Simulation summary

SevenNet-l3i5 (machine-learned potential) predicts that AuNiMoTi (space group P4mm) (remark: doubtful: the cell is unstable against strain in DFT) has a stiffness matrix element C44 of 41.13 GPa, a Poisson's ratio (Voigt–Reuss–Hill average) of 0.397, a polycrystalline longitudinal sound velocity of 4.102 km/s, a transverse sound velocity v_t of the polycrystalline aggregate of 1.699 km/s and a Debye temperature Θ_D from the average sound velocity of 230.2 K.
PET-OMat-S (machine-learned potential) gives In₃CuAs₂Se₂ (space group P4̄m2) a formation energy from the elements of -0.33 eV atom⁻¹.
HSE06+BSE gives SrPbF6 (space group R-3) (on the lattice of BaPbF6) a binding energy E_bind of the lowest momentum-direct exciton of 2.360 eV, a photon energy of the first optically allowed exciton resonance of 3.200 eV and a refractive index at 589 nm including excitonic effects of 1.696.
SevenNet-l3i5 (machine-learned potential) gives AlIn₃AsBi₃ (space group Pmm2) a polycrystalline shear modulus in the Voigt-Reuss-Hill approximation of 12.02 GPa, an E_Hill of 32.86 GPa, a Γ-point frequency of the computational cell's topmost phonon branch of 259.4 cm^-1, an Al₄AsBi₃–In₄AsBi₃ mixing energy (Pmm2 endmembers as reference) of -3.479 meV/atom, a Poisson's ratio (Voigt–Reuss–Hill average) of 0.366 and a polycrystalline longitudinal sound velocity of 3.022 km/s.
PET-OMat-S (machine-learned potential) predicts that VRbBr₆ (space group C2/m) has a formation energy from the elements of -1.07 eV atom⁻¹.
PBEsol predicts that GaAl₅InP₄Sb₃ (space group Cm) has an empirically estimated Vickers hardness of 5.354 GPa, a polycrystalline longitudinal sound velocity of 5.356 km/s, a transverse sound velocity v_t of the polycrystalline aggregate of 3.000 km/s and a Debye temperature Θ_D from the average sound velocity of 343.0 K.
PBEsol predicts that GaP (space group P6₃/mmc) has a formation energy from the elements of -0.03 eV atom⁻¹. Experimentally, GaP (F-43m) has a formation enthalpy of -103.8 kJ/mol, or -0.5379 eV/atom (from red phosphorus).
r2SCAN predicts that GaYLaSi (space group F4̄3m) has a mean density of states in a window of roughly ±0.2 eV centred on E_F of 0.584 states/eV per atom, a mean Fermi velocity ⟨v_F⟩ of 4.840 10⁵ m/s, an unscreened plasma energy averaged over polarisation directions of 4.410 eV and a direction-averaged ρλ of 16.19 10⁻¹⁶ Ω m².
PBEsol gives GaAl2BAs4 (space group P3m1) a polycrystalline shear modulus in the Voigt-Reuss-Hill approximation of 43.83 GPa, an E_Hill of 110.9 GPa, a stiffness matrix element C11 of 136.0 GPa, a stiffness matrix element C12 of 50.57 GPa, a stiffness matrix element C13 of 37.65 GPa and a stiffness matrix element C33 of 190.4 GPa.
MN15-L gives ZnRbK₃As₂ (space group R3m) a hole eff. mass (directional harmonic avg.) of 2.037 m0.
PBEsol gives Hf3TiN3 (space group R3m) a mean density of states in a window of roughly ±0.2 eV centred on E_F of 0.677 states/eV per atom.
HSE06 predicts that rock-salt ZrC (-1.5% biaxial strain in the (110) plane) has a minimum optical phonon frequency ω_min at the Γ point (imaginary modes negative) of 401.0 cm^-1.